Relaxed structures from a DFT study of CuAl2 (I4/mcm); C16 structure, in shear on (011) along [11-1]

They can include metastable forms, forms that only their symmetry keeps from distorting, and reference structures, such as a clean host or a free molecule. Many lattices were held, and may come from another functional.

The crystal (CuAl2), relaxed in r2SCAN with its shear strain held at 1.4% and its other strains free:
{"group": "P-1", "cell": {"a": 4.786, "b": 4.852, "c": 4.857, "alpha": 76.52, "beta": 61.06, "gamma": 60.72}, "sites": [["Al", "2i", 0.1603, 0.5007, 0.1821], ["Al", "2i", 0.34, 0.819, 0.4993], ["Cu", "2i", 0.2498, 0.0009, 0.9996]]}

The crystal (CuAl2), relaxed in r2SCAN with its shear strain held at 3.5% and its other strains free:
{"group": "P-1", "cell": {"a": 4.762, "b": 4.831, "c": 4.84, "alpha": 77.45, "beta": 62.11, "gamma": 61.14}, "sites": [["Al", "2i", 0.1619, 0.5016, 0.1836], ["Al", "2i", 0.3393, 0.8192, 0.4984], ["Cu", "2i", 0.2494, 0.0022, 0.9989]]}

The crystal (CuAl2), relaxed in r2SCAN with its shear strain held at 7% and its other strains free:
{"group": "P-1", "cell": {"a": 4.737, "b": 4.797, "c": 4.814, "alpha": 78.73, "beta": 61.21, "gamma": 64.28}, "sites": [["Al", "2i", 0.1667, 0.1873, 0.5022], ["Al", "2i", 0.3394, 0.4977, 0.8209], ["Cu", "2i", 0.2479, 0.9993, 0.0048]]}

The crystal (CuAl2), relaxed in r2SCAN with its shear strain held at 10.5% and its other strains free:
{"group": "P-1", "cell": {"a": 4.715, "b": 4.773, "c": 4.793, "alpha": 80.17, "beta": 61.5, "gamma": 66.2}, "sites": [["Al", "2i", 0.1696, 0.1904, 0.5032], ["Al", "2i", 0.3392, 0.4968, 0.8223], ["Cu", "2i", 0.2471, 0.9994, 0.0062]]}

The crystal (CuAl2), relaxed in r2SCAN with its shear strain held at 5.25% and its other strains free:
{"group": "P-1", "cell": {"a": 4.746, "b": 4.822, "c": 4.822, "alpha": 78.1, "beta": 63.13, "gamma": 61.17}, "sites": [["Al", "2i", 0.1639, 0.502, 0.1854], ["Al", "2i", 0.3397, 0.8198, 0.498], ["Cu", "2i", 0.2486, 0.0034, 0.9992]]}

The crystal (CuAl2), relaxed in r2SCAN with its shear strain held at 6.12% and its other strains free:
{"group": "P-1", "cell": {"a": 4.74, "b": 4.811, "c": 4.819, "alpha": 78.42, "beta": 61.17, "gamma": 63.69}, "sites": [["Al", "2i", 0.1651, 0.1863, 0.5022], ["Al", "2i", 0.3397, 0.4977, 0.8203], ["Cu", "2i", 0.2483, 0.9993, 0.0041]]}

The crystal (CuAl2), relaxed in r2SCAN with its shear strain held at 14% and its other strains free:
{"group": "P-1", "cell": {"a": 4.699, "b": 4.766, "c": 4.778, "alpha": 81.63, "beta": 61.52, "gamma": 67.98}, "sites": [["Al", "2i", 0.17, 0.1929, 0.5047], ["Al", "2i", 0.3401, 0.4958, 0.8231], ["Cu", "2i", 0.247, 0.0001, 0.0057]]}

The crystal (CuAl2), relaxed in r2SCAN with its shear strain held at 17.5% and its other strains free:
{"group": "P-1", "cell": {"a": 4.7, "b": 4.762, "c": 4.774, "alpha": 82.95, "beta": 61.04, "gamma": 69.91}, "sites": [["Al", "2i", 0.1703, 0.1952, 0.5064], ["Al", "2i", 0.342, 0.4949, 0.8246], ["Cu", "2i", 0.2467, 0.002, 0.0046]]}

The crystal (CuAl2), relaxed in r2SCAN with its shear strain held at 21% and its other strains free:
{"group": "P-1", "cell": {"a": 4.711, "b": 4.769, "c": 4.769, "alpha": 84.43, "beta": 60.54, "gamma": 71.66}, "sites": [["Al", "2i", 0.1692, 0.1973, 0.5091], ["Al", "2i", 0.3433, 0.4946, 0.8266], ["Cu", "2i", 0.2467, 0.0042, 0.0028]]}

The crystal (CuAl2), relaxed in r2SCAN with its shear strain held at 24.5% and its other strains free:
{"group": "P-1", "cell": {"a": 4.72, "b": 4.745, "c": 4.783, "alpha": 77.86, "beta": 73.41, "gamma": 60.55}, "sites": [["Al", "2i", 0.1639, 0.172, 0.5095], ["Al", "2i", 0.3199, 0.5124, 0.8017], ["Cu", "2i", 0.244, 0.9993, 0.0193]]}

The crystal (CuAl2), relaxed in r2SCAN with its shear strain held at 28% and its other strains free:
{"group": "P-1", "cell": {"a": 4.715, "b": 4.727, "c": 4.805, "alpha": 77.92, "beta": 74.97, "gamma": 60.94}, "sites": [["Al", "2i", 0.1557, 0.1729, 0.5284], ["Al", "2i", 0.3156, 0.5172, 0.805], ["Cu", "2i", 0.2387, 0.0004, 0.0386]]}

The crystal (CuAl2), relaxed in r2SCAN with its shear strain held at 22.61% and its other strains free:
{"group": "P-1", "cell": {"a": 4.711, "b": 4.763, "c": 4.775, "alpha": 77.67, "beta": 72.42, "gamma": 60.55}, "sites": [["Al", "2i", 0.1674, 0.1731, 0.5013], ["Al", "2i", 0.3198, 0.511, 0.803], ["Cu", "2i", 0.2471, 0.9976, 0.0115]]}

The crystal (CuAl2), relaxed in PBEsol with its shear strain held at 1.4% and its other strains free:
{"group": "P-1", "cell": {"a": 4.805, "b": 4.864, "c": 4.868, "alpha": 76.47, "beta": 61.0, "gamma": 60.67}, "sites": [["Al", "2i", 0.1601, 0.5007, 0.1824], ["Al", "2i", 0.3403, 0.8185, 0.4993], ["Cu", "2i", 0.2498, 0.0008, 0.9996]]}

The crystal (CuAl2), relaxed in PBEsol with its shear strain held at 3.5% and its other strains free:
{"group": "P-1", "cell": {"a": 4.78, "b": 4.843, "c": 4.851, "alpha": 77.41, "beta": 62.04, "gamma": 61.09}, "sites": [["Al", "2i", 0.1615, 0.5016, 0.1839], ["Al", "2i", 0.3397, 0.8186, 0.4984], ["Cu", "2i", 0.2495, 0.0019, 0.999]]}

The crystal (CuAl2), relaxed in PBEsol with its shear strain held at 7% and its other strains free:
{"group": "P-1", "cell": {"a": 4.749, "b": 4.811, "c": 4.824, "alpha": 78.75, "beta": 61.29, "gamma": 64.12}, "sites": [["Al", "2i", 0.1654, 0.1871, 0.5023], ["Al", "2i", 0.3399, 0.4976, 0.8198], ["Cu", "2i", 0.2484, 0.9992, 0.0039]]}

The crystal (CuAl2), relaxed in PBEsol with its shear strain held at 10.5% and its other strains free:
{"group": "P-1", "cell": {"a": 4.722, "b": 4.78, "c": 4.806, "alpha": 80.18, "beta": 61.64, "gamma": 66.08}, "sites": [["Al", "2i", 0.1684, 0.1898, 0.5032], ["Al", "2i", 0.3397, 0.4968, 0.8208], ["Cu", "2i", 0.2477, 0.9993, 0.0051]]}

The crystal (CuAl2), relaxed in PBEsol with its shear strain held at 14% and its other strains free:
{"group": "P-1", "cell": {"a": 4.703, "b": 4.767, "c": 4.795, "alpha": 81.63, "beta": 61.71, "gamma": 67.91}, "sites": [["Al", "2i", 0.1692, 0.1918, 0.5044], ["Al", "2i", 0.3406, 0.4963, 0.8211], ["Cu", "2i", 0.2475, 0.0004, 0.0046]]}

The crystal (CuAl2), relaxed in PBEsol with its shear strain held at 17.5% and its other strains free:
{"group": "P-1", "cell": {"a": 4.697, "b": 4.76, "c": 4.793, "alpha": 82.98, "beta": 61.36, "gamma": 69.83}, "sites": [["Al", "2i", 0.1694, 0.1936, 0.5057], ["Al", "2i", 0.3425, 0.4959, 0.822], ["Cu", "2i", 0.2472, 0.0023, 0.0035]]}

The crystal (CuAl2), relaxed in PBEsol with its shear strain held at 21% and its other strains free:
{"group": "P-1", "cell": {"a": 4.699, "b": 4.767, "c": 4.798, "alpha": 84.48, "beta": 60.81, "gamma": 71.55}, "sites": [["Al", "2i", 0.1684, 0.1948, 0.5091], ["Al", "2i", 0.3444, 0.4966, 0.823], ["Cu", "2i", 0.2466, 0.0062, 0.0019]]}

The crystal (CuAl2), relaxed in PBEsol with its shear strain held at 24.5% and its other strains free:
{"group": "P-1", "cell": {"a": 4.694, "b": 4.779, "c": 4.785, "alpha": 77.53, "beta": 73.09, "gamma": 61.08}, "sites": [["Al", "2i", 0.1621, 0.1768, 0.5112], ["Al", "2i", 0.3183, 0.5136, 0.8072], ["Cu", "2i", 0.2428, 0.9992, 0.0234]]}

The crystal (CuAl2), relaxed in PBEsol with its shear strain held at 28% and its other strains free:
{"group": "P-1", "cell": {"a": 4.687, "b": 4.749, "c": 4.819, "alpha": 77.45, "beta": 74.57, "gamma": 61.4}, "sites": [["Al", "2i", 0.157, 0.1764, 0.5271], ["Al", "2i", 0.3148, 0.5184, 0.8096], ["Cu", "2i", 0.2376, 0.001, 0.041]]}

The crystal (CuAl2), relaxed in PBEsol with its shear strain held at 26.25% and its other strains free:
{"group": "P-1", "cell": {"a": 4.692, "b": 4.762, "c": 4.801, "alpha": 77.47, "beta": 73.83, "gamma": 61.25}, "sites": [["Al", "2i", 0.1594, 0.1765, 0.5192], ["Al", "2i", 0.3165, 0.516, 0.8082], ["Cu", "2i", 0.2401, 0, 0.0323]]}

The crystal (CuAl2), relaxed in PBEsol with its shear strain held at 25.38% and its other strains free:
{"group": "P-1", "cell": {"a": 4.693, "b": 4.77, "c": 4.792, "alpha": 77.49, "beta": 73.47, "gamma": 61.16}, "sites": [["Al", "2i", 0.1606, 0.1766, 0.5154], ["Al", "2i", 0.3174, 0.5149, 0.8075], ["Cu", "2i", 0.2413, 0.9996, 0.028]]}

The crystal (CuAl2), relaxed in PBEsol with its shear strain held at 22.75% and its other strains free:
{"group": "P-1", "cell": {"a": 4.698, "b": 4.774, "c": 4.792, "alpha": 77.58, "beta": 60.83, "gamma": 72.33}, "sites": [["Al", "2i", 0.1645, 0.5041, 0.1767], ["Al", "2i", 0.3206, 0.8058, 0.5114], ["Cu", "2i", 0.2454, 0.015, 0.9987]]}

The crystal (CuAl2), relaxed in RPBE with its shear strain held at 1.4% and its other strains free:
{"group": "P-1", "cell": {"a": 4.898, "b": 4.95, "c": 4.953, "alpha": 76.45, "beta": 60.98, "gamma": 60.63}, "sites": [["Al", "2i", 0.1592, 0.5008, 0.1844], ["Al", "2i", 0.3412, 0.8167, 0.4992], ["Cu", "2i", 0.2498, 0.0008, 0.9996]]}

The crystal (CuAl2), relaxed in RPBE with its shear strain held at 3.5% and its other strains free:
{"group": "P-1", "cell": {"a": 4.873, "b": 4.928, "c": 4.935, "alpha": 77.39, "beta": 62.02, "gamma": 61.04}, "sites": [["Al", "2i", 0.1608, 0.5017, 0.1859], ["Al", "2i", 0.3406, 0.8168, 0.4983], ["Cu", "2i", 0.2495, 0.002, 0.999]]}

The crystal (CuAl2), relaxed in RPBE with its shear strain held at 7% and its other strains free:
{"group": "P-1", "cell": {"a": 4.843, "b": 4.894, "c": 4.909, "alpha": 78.73, "beta": 61.21, "gamma": 64.12}, "sites": [["Al", "2i", 0.1649, 0.1894, 0.5026], ["Al", "2i", 0.3408, 0.4974, 0.8182], ["Cu", "2i", 0.2482, 0.9992, 0.0042]]}

The crystal (CuAl2), relaxed in RPBE with its shear strain held at 10.5% and its other strains free:
{"group": "P-1", "cell": {"a": 4.815, "b": 4.862, "c": 4.891, "alpha": 80.11, "beta": 61.52, "gamma": 66.12}, "sites": [["Al", "2i", 0.1682, 0.1925, 0.5033], ["Al", "2i", 0.3406, 0.4968, 0.8196], ["Cu", "2i", 0.2475, 0.9994, 0.0055]]}

The crystal (CuAl2), relaxed in RPBE with its shear strain held at 14% and its other strains free:
{"group": "P-1", "cell": {"a": 4.795, "b": 4.848, "c": 4.879, "alpha": 81.53, "beta": 61.6, "gamma": 67.96}, "sites": [["Al", "2i", 0.1689, 0.1948, 0.5045], ["Al", "2i", 0.3414, 0.4963, 0.8202], ["Cu", "2i", 0.2472, 0.0005, 0.0051]]}

The crystal (CuAl2), relaxed in RPBE with its shear strain held at 17.5% and its other strains free:
{"group": "P-1", "cell": {"a": 4.791, "b": 4.841, "c": 4.876, "alpha": 82.88, "beta": 61.27, "gamma": 69.89}, "sites": [["Al", "2i", 0.1684, 0.1969, 0.5062], ["Al", "2i", 0.3432, 0.4959, 0.8208], ["Cu", "2i", 0.2472, 0.0024, 0.0036]]}

The crystal (CuAl2), relaxed in RPBE with its shear strain held at 21% and its other strains free:
{"group": "P-1", "cell": {"a": 4.795, "b": 4.852, "c": 4.876, "alpha": 84.4, "beta": 60.75, "gamma": 71.56}, "sites": [["Al", "2i", 0.1665, 0.1989, 0.5096], ["Al", "2i", 0.3456, 0.4959, 0.8222], ["Cu", "2i", 0.2469, 0.0057, 0.0017]]}

The crystal (CuAl2), relaxed in RPBE with its shear strain held at 24.5% and its other strains free:
{"group": "P-1", "cell": {"a": 4.792, "b": 4.857, "c": 4.87, "alpha": 77.55, "beta": 73.11, "gamma": 60.91}, "sites": [["Al", "2i", 0.1633, 0.1773, 0.5096], ["Al", "2i", 0.3205, 0.5143, 0.8021], ["Cu", "2i", 0.2429, 0.9996, 0.0224]]}

The crystal (CuAl2), relaxed in RPBE with its shear strain held at 28% and its other strains free:
{"group": "P-1", "cell": {"a": 4.784, "b": 4.814, "c": 4.914, "alpha": 77.29, "beta": 74.48, "gamma": 61.31}, "sites": [["Al", "2i", 0.1595, 0.1766, 0.5251], ["Al", "2i", 0.3181, 0.52, 0.8032], ["Cu", "2i", 0.237, 0.0019, 0.0408]]}

The crystal (CuAl2), relaxed in RPBE with its shear strain held at 26.25% and its other strains free:
{"group": "P-1", "cell": {"a": 4.789, "b": 4.837, "c": 4.888, "alpha": 77.41, "beta": 73.81, "gamma": 61.12}, "sites": [["Al", "2i", 0.161, 0.1769, 0.5175], ["Al", "2i", 0.3193, 0.517, 0.8025], ["Cu", "2i", 0.2399, 0.0006, 0.0315]]}

The crystal (CuAl2), relaxed in RPBE with its shear strain held at 25.38% and its other strains free:
{"group": "P-1", "cell": {"a": 4.79, "b": 4.847, "c": 4.88, "alpha": 77.46, "beta": 73.45, "gamma": 61.02}, "sites": [["Al", "2i", 0.1622, 0.1771, 0.5135], ["Al", "2i", 0.3199, 0.5157, 0.8022], ["Cu", "2i", 0.2414, 0.0001, 0.027]]}

The crystal (CuAl2), relaxed in RPBE with its shear strain held at 22.88% and its other strains free:
{"group": "P-1", "cell": {"a": 4.793, "b": 4.862, "c": 4.872, "alpha": 77.58, "beta": 60.71, "gamma": 72.37}, "sites": [["Al", "2i", 0.1658, 0.5027, 0.1774], ["Al", "2i", 0.3219, 0.8016, 0.5123], ["Cu", "2i", 0.2457, 0.0143, 0.9988]]}
